First-principles data

compound & symmetry & case & theory & result \\
\hline
CdHg$_{2}$S$_{3}$ & C2, no. 5 & Bi$_{Hg}$, sublattice concentration 1/8 & vdW-DF-cx & computed widest band gap in the vicinity of the Fermi level 0.717 eV; computed gap between the highest occupied and lowest unoccupied levels 0.000 eV \\
TiTa2NbMo4 & R-3m & - & hybrid DFT (HSE06) & DOS within ~0.4 eV of E$_{F}$ 0.835 states/eV per atom \\
Mg$_{5}$Pd$_{4}$Sn & P4/mmm, no. 123 & - & DFT (r2SCAN) & computed VBM–CBM gap 0.0 eV \\
MgCo$_{4}$Ga$_{3}$ (11-20) & R-3m, no. 166 & film thickness 8.1 Å & HISS & computed VBM–CBM gap 0.0 eV \\